- Pa2Pt [Fmmm], (131)-oriented surface: r²SCAN work function φ 3.54 eV
- ordered CdTe0.25S0.75 [Pmn2_1]: HSEsol volume per atom 26.7 Å3/atom
- MnO3Zr [R3c]: HSE06, on the structure from r²SCAN+U, of the electrons alone, at long wavelengths n 2.082, optical birefringence 0.046
- MgHfO3 [R-3]: r²SCAN B0 161 GPa
- CNb2Zr [Cmmm]: r²SCAN enthalpy of formation -0.44 eV per atom
- Cu2HgSeSiTe3 [Cm], (010)-oriented surface: r²SCAN+rVV10 E_surf 0.59 J m-2
- MgAuGa [P-62m], (30-32) surface: r²SCAN work function φ 3.96 eV
- SbSe2 [C2/m], (010)-oriented surface: r²SCAN E_surf 0.19 J m-2
- BaCuSi [P213]: rev-vdW-DF2 density 5.29 g/cc, energy above the lowest-energy combination of other phases 1 meV atom⁻¹, DOS(EF) 0.48 per eV per atom
- Ti3WC4 [I4/mmm]: the Boltzmann equation for a metal (on r²SCAN's electron-phonon coupling, with PBEsol's spin-orbit correction) electron mean free path at 300 K 4.9 nm, resistivity due to electron-phonon scattering at 300 K 28.17 uOhm cm, r2SCAN resistivity of a square wire of width 8 nm at 300 K, including any spin-orbit correction 33.1 uOhm cm, electron transport relaxation time τtr at 300 K (Drude model, r2SCAN, incl. any SOC correction) 6.4 fs, resistivity anisotropy ρ_max/ρ_min (r2SCAN, with any spin-orbit correction) 1.38, minimum over directions of the phonon-limited resistivity ρ at 300 K (r2SCAN, with SOC correction if any) 25.58 uOhm cm
- Li2S4SiSn [I-42m]: G0W0 with spin-orbit coupling calculated Eg 2.69 eV
- ordered Ga0.25Al0.75As [P-43m]: Boltzmann equation in the hybrid HSE06 fractional contribution of the wave-like channel to κph at T = 300 K (BTE, HSE06 force constants) 0.55 %, max/min LTC anisotropy at 300 K (DFT-HSE06 + BTE) 1.00, HSE06 Boltzmann-transport lattice thermal conductivity κl along the poorest-conducting direction at 300 K 48.89 W/m·K, average phonon linewidth-to-frequency ratio at 300 K from the Boltzmann transport equation with HSE06 0.29 %, direction-averaged lattice thermal conductivity κ_lat at 300 K from the HSE06 phonon BTE 48.89 W/m·K, orientation-averaged phonon thermal conductivity at 300 K for a crystallite size of 20 nm, calculated with the HSE06 hybrid functional 6.21 W/m·K
- CuHg2BSe4 [I-42m], (102) surface: r²SCAN E_surf 0.17 J m-2
- Ti2Al4C5 [R-3m]: r²SCAN, at 300 K with vibrations r2SCAN volume at 300 K including vibrational effects 11.06 Å3/atom
- Ti6IrGa [Pm-3], (210) surface: LDA work function φ 4.16 eV
- Ga2GeO5 [Pnnm]: r²SCAN lattice thermal conductivity along the most conductive direction at 300 K (BTE, r2SCAN) 3.47 W/m·K
- Al10MgO16 [Cm], temperature: 300: Boltzmann equation in r²SCAN average κL at 300 K (BTE, r2SCAN) 22.91 W/m·K, minimum over directions of the lattice thermal conductivity κl at 300 K from r2SCAN Boltzmann transport 18.69 W/m·K, ratio of maximum to minimum directional lattice thermal conductivity at 300 K from the Boltzmann transport equation with the r2SCAN functional 1.37, mean phonon Γ/ω (r2SCAN, 300 K) 0.8 %, fraction of the phonon thermal conductivity carried by interband tunneling at 300 K (r2SCAN BTE) 3.32 %
- NiSi2 [Fm-3m]: r²SCAN shear modulus G 58 GPa, elastic modulus 156 GPa
- CdTl5Y6 [Cmmm]: r²SCAN, with independent particles optical constant k of the film at 365 nm 2.55, real part of the film's complex refractive index at 365 nm 1.61
- Ruddlesden–Popper Dy2O5S2Ti2: BSE on r²SCAN linear dichroism in O K-edge XAS 0.62 Mb, redshift of the first oxygen K-edge peak from the conduction band onset by the Bethe-Salpeter equation 0.4 eV
- ordered Cd0.8Zn0.2O [I-4], (211)-oriented surface: r²SCAN E_surf 1.11 J m-2
- MgMnTiO4 [P4322]: Meep, on r²SCAN+U with the gap of HSE06 ER of the wire-grid polarizer (WGP) at 365 nm 4.4 dB, WGP transmittance at 365 nm 85 %
- BiLaSr [I4/mmm]: r²SCAN+rVV10 ratio of the second-largest to the largest principal plasma energy 1, flat-surface solar absorptance 58 %, visible light transmittance of a film 10 nm thick 39 %, −ε1/ε2 at 633 nm 0.00, reflectivity R(λ = 633 nm) 34 %, polarization contrast in reflectance at 633 nm 11 points
- F6LiRbTi [P2_1/c]: r²SCAN enthalpy of formation -3.52 eV per atom